Calculated properties

| compound | space group | theory | mean plasma frequency [eV] |
|---|---|---|---|
| iron aluminum silicide FeAlSi | P4mm | r2SCAN, from the Fermi surface | 3.71 |